| formula | space group | method | remark | calculated bandgap [eV] |
|---|---|---|---|---|
| Ho2Ir2Si | C2/c | r2SCAN | 4f levels left out | 0.00 |
| BaZnS2 | Pnma | HSE06 | - | 2.87 |